{"compound": "Rb4NaPa3Se8", "space_group": "R-3m", "method": "r2SCAN+rVV10", "mean net atomic charge of Rb from Bader analysis [e]": 0.79, "mean net atomic charge of Na from Bader analysis [e]": 0.86, "mean net atomic charge of Pa from Bader analysis [e]": 2.04, "mean net atomic charge of Se from Bader analysis [e]": -1.27}
{"compound": "Ba13Nb14O42", "space_group": "P-1", "method": "r2SCAN", "mean net atomic charge of Ba from Bader analysis [e]": 1.57, "mean net atomic charge of Nb from Bader analysis [e]": 2.53, "mean net atomic charge of O from Bader analysis [e]": -1.33}
{"compound": "tetragonal La5Ag4Ga", "space_group": "P4/mmm, No. 123", "method": "r2SCAN", "mean net atomic charge of La from Bader analysis [e]": 1.29, "mean net atomic charge of Ag from Bader analysis [e]": -1.28, "mean net atomic charge of Ga from Bader analysis [e]": -1.32}
{"compound": "monoclinic Pd8GaBi2", "space_group": "C2/m, No. 12", "method": "r2SCAN", "mean net atomic charge of Pd from Bader analysis [e]": -0.23, "mean net atomic charge of Ga from Bader analysis [e]": 0.69, "mean net atomic charge of Bi from Bader analysis [e]": 0.58}